Computed values

tetragonal ordered Ta0.5Nb0.5W3 (P4/mmm, tetragonal), Hf-on-Ta substitution, 1 out of 4 by r²SCAN -> energy of substitution 0.52 eV
YSc2GaN (P4/mmm), neutral B interstitial, 30-atom cell by r²SCAN -> DOS near E_F (about ±0.4 eV) 0.406 states/eV per atom
orthorhombic ScInZnSe3 (Cmcm, orthorhombic), (110) facet, t_film = 3.7 Å by HISS -> E_vac − E_VBM 5.63 eV
RbCoO6I (P312), neutral H interstitial, 27-atom cell by HSE06 -> total spin moment per cell 2 μB, highest spin magnetic moment among all atomic sites 0.973 μB
trigonal Fr2ThI6 (P-3m1, trigonal), (10-10) facet, t_film = 14.5 Å by r²SCAN -> electron affinity 2.32 eV
monoclinic Ra2ZnBi2 (C2/c, monoclinic), neutral Bi vacancy, cell size N_atoms = 30 by HSE06 -> calculated width of the largest electronic gap close to E_F 0.540 eV, calculated E_gap (HOMO-LUMO) 0.000 eV
monoclinic HfTi4MoN6 (C2/m, monoclinic), (100) facet, t_film = 13.6 Å by optB86b-vdW (remark: doubtful: it includes the strain energy of another functional's geometry) -> E_surf 2.83 J m-2
RuCu2Al6 (P-3m1), (10-10) surface, 10.5 Å film by HSE06 -> calculated bandgap energy 0.00 eV
alpha-UH2O4, Pu-on-U substitution, 1 out of 8 by PBEsol -> total spin moment per cell 2 μB
orthorhombic Hg3STe2 (Imm2, orthorhombic), (010) facet, t_film = 6.7 Å by r2SCAN+rVV10 -> electron affinity 4.25 eV
trigonal Na3Li3ZnNi2O6 (P31m, trigonal) by r²SCAN -> magnetic moment per atom 0.27 μB per atom
YAlGe2O7 (C2), neutral Ge interstitial, 33-atom cell, from the pure elements by LDA (remark: doubtful: it includes the strain energy of another functional's geometry) -> formation energy E_f 3.27 eV